Calculated properties

Formula & Symmetry & System & Method & Remark & Electron affinity [eV] \\
\hline
monoclinic indium tantalum oxide (InTaO4) & C2/m, monoclinic & (001) surface, thickness t = 13.2 Å & HSEsol & - & 5.57 \\
orthorhombic gallium oxide (GaO) & Immm, orthorhombic & (010) surface, thickness t = 9.9 Å & SCAN+rVV10 & - & 3.21 \\
trigonal rubidium magnesium iron hydride (Rb2MgFeH6) & P-3m1, trigonal & (11-20) surface, thickness t = 6.0 Å & HSE06 & - & 1.32 \\
ZnCN2 & I-42d & (110) surface, 9.3 Å film & HSE06 & - & 2.35 \\
(100) orthorhombic Rb-Au-Sn compound Rb3AuSn4 surface & Pmmn, orthorhombic & thickness t = 7.1 Å & PBEsol & - & 2.10 \\
(100) orthorhombic Y2Se2Te surface & Immm, orthorhombic & thickness t = 8.4 Å & SCAN+rVV10 & - & 3.33 \\
(010) monoclinic ordered InAs0.2Sb0.8 surface & Cm, monoclinic & thickness t = 4.6 Å & r2SCAN+D3(BJ)-ATM & - & 3.68 \\
monoclinic Pb5S2I6 & C2/m, monoclinic & 2D slab, 1-layer slab & HSE06 & - & 3.38 \\
(110) monoclinic Lu2Ge2O7 surface & C2/m, monoclinic & thickness t = 5.4 Å & HSE06 & - & 2.86 \\
CsAgSe4 & P212121 & (100) surface, 8.6 Å film & PBEsol+D3(BJ) & - & 3.62 \\
(11-20) rhombohedral GdZnPO surface & R-3m, rhombohedral & thickness t = 9.7 Å & PBEsol & - & 3.22 \\
(100) tetragonal HfZrN2O surface & I4mm, tetragonal & thickness t = 4.0 Å & TM & - & 2.01 \\
monoclinic SbS2 & C2/m, monoclinic & 2D slab, 1-layer slab & LDA & - & 3.56 \\
ScIn2N3 & Immm & (010) surface, 4.6 Å film & r2SCAN+rVV10+SOC & - & 3.37 \\
monoclinic TiGeTe6 & C2/m, monoclinic & 2D slab, 2-layer-thick film & HSE06+D3(BJ) & - & 4.23 \\
orthorhombic GdSI & Pmmn, orthorhombic & 2D slab, 1-layer slab & HSEsol & - & 3.86 \\
trigonal Mg2SeI2 & P-3m1, trigonal & 2D slab, 2-layer-thick film & PBEsol+D3(BJ) & - & 3.69 \\
LuMoO4Cl & P-1 & (001) surface, 13.0 Å film & r2SCAN & - & 5.54 \\
(100) monoclinic In2Ga2S3Se3 surface & C2, monoclinic & thickness t = 4.8 Å & PBEsol & - & 5.22 \\
rhombohedral yttrium lutetium oxide (YLuO3) & R3c, rhombohedral & (11-20) surface, thickness t = 11.4 Å & HSE06 & - & 1.86 \\
yttrium bromide (YBr3) & - & neutral Y-site vacancy in a sheet, simulation box of 32 atoms & PBEsol & - & 6.10 \\
(100) tetragonal Cs2CaCl2I2 surface & I4/mmm, tetragonal & thickness t = 13.5 Å & HSE06 & - & 1.33 \\
rhombohedral calcium hafnium oxide (CaHfO3) & R-3, rhombohedral & (11-20) surface, thickness t = 11.0 Å & PBEsol & - & 2.21 \\
(010) monoclinic Sr6S5Se surface & C2/m, monoclinic & thickness t = 6.4 Å & HSE06 & - & 2.09 \\
(11-20) alpha-Zr2N2S surface & - & thickness t = 5.4 Å & TPSS & - & 3.04 \\
strontium aluminum telluride (SrAl2Te4) & - & (100) thin film, around 12 Å in thickness, indices relative to the ordered structure's axes & PBEsol & - & 3.74 \\
Zr3TiS8 & R-3m & sheet, 3 layers & MS-PBEl & - & 5.46 \\
monoclinic Nb2Mo3S7Se3 & Cm, monoclinic & 2D slab, 1-layer slab & r2SCAN+D3(BJ) & doubtful & 5.86 \\
hafnium zirconium tin sulfide (HfZrSnS6) & - & 2D slab & r2SCAN+rVV10 & - & 5.86 \\
(001) orthorhombic Cd2SiO4 surface & Fddd, orthorhombic & thickness t = 11.8 Å & PBEsol & - & 5.45 \\
orthorhombic sodium aluminum fluoride (NaAlF4) & Cmcm, orthorhombic & (110) surface, thickness t = 3.5 Å & vdW-DF2 & - & 2.92 \\
(010) monoclinic Ag2CdSiSeTe3 surface & Cm, monoclinic & thickness t = 4.4 Å & HISS+SOC & - & 3.12 \\